Simulation summary

The ligand transfer F* + HBr → Br* + HF, which hands Br to a top Al atom (originally bonded to 2 O and 2 F) on F-covered amorphous Al2O3 (7.2 F atoms/nm²) (1.11 nm² cell) was studied in r2SCAN+rVV10 (remark: one patch of a glass that a learned potential made; the surface is metastable, as it has a lower form), where its Bader charge of the reacting Al atom at the transition state equals 2.59 e, its Bader charge of the reacting F atom at the transition state equals -0.80 e, its Bader charge of the reacting H atom at the transition state equals 0.50 e and its Bader charge of the reacting Br atom at the transition state equals -0.54 e.
The ligand transfer F* + GaCl3 → Cl* + GaFCl2, which hands Cl to a top Al atom (originally bonded to 6 F) on α-AlF3(01-12), six-coordinated site (1.92 nm² cell) was studied in r2SCAN+rVV10, where its Bader charge of the reacting Al atom at the transition state equals 2.64 e, its Bader charge of the reacting F atom at the transition state equals -0.72 e, its Bader charge of the reacting Ga atom at the transition state equals 1.87 e and its Bader charge of the reacting Cl atom at the transition state equals -0.77 e.
Within r2SCAN+rVV10, the reaction O-AlMe(OiPr)* + NH3 → O-AlMe(NH2)* + iPrOH (co-reactant's ligand exchange; following O-H* + AlMe2(OiPr) → O-AlMe(OiPr)* + CH4; the grafted Al is bonded to one O and one OH of the surface) on OH-terminated α-cristobalite SiO2(101) with 4.9 OH nm⁻² as single silanols (1.63 nm² cell) (remark: charges from the smooth valence density) is found to have a Bader charge of the reacting Al atom at the transition state of 2.41 e and a Bader charge of the reacting N atom at the transition state of -1.55 e.